Computed values

[r²SCAN+rVV10] TaCoIrAl5 (Pmm2): volume = 14.2 Å³/atom
[HSE06] HfPd6Al (Cmmm), Cmmm configuration (remark: doubtful: it includes the strain energy of another functional's geometry): formation energy = -0.92 eV/atom